Simulation summary

ωB97X-D3(BJ) predicts that the gas-phase oxidative addition Rh(C2H4)(acac) + GeH4 → RhH(C2H4)(GeH3)(acac) (acac: acetylacetonate) has a net charge on the Rh atom in reactant 1 by Hirshfeld partitioning of 0.33 e, a length of the reacting Ge–H bond in the second reactant of 1.53 Å, a Mayer bond order (MBO) of the reactive Ge–H bond in the second reactant of 0.96 and a charge on the germanium centre in the second reactant by Hirshfeld partitioning of 0.24 e.